Computed values

Within PBEsol, orthorhombic SrCaScAg$_4$Ge$_3$ (I2$_1$2$_1$2$_1$) is found to have a density of states within about 0.4 eV of the Fermi energy of 0.450 states/eV per atom and a ΔH$_{mix}$ relative to Ca$_2$ScAg$_4$Ge$_3$ (P-4m2) and Sr$_2$ScAg$_4$Ge$_3$ (P-4m2) of 2.486 meV atom⁻¹.

Within vdW-DF2, neutral antisite Nb on the Ta sublattice (next to 8 Ta) in tetragonal intermetallic TiTa$_5$Nb$_2$ (I4/mmm) (supercell of 32 atoms) is found to have a density of states within about 0.4 eV of the Fermi energy of 1.449 states/eV per atom.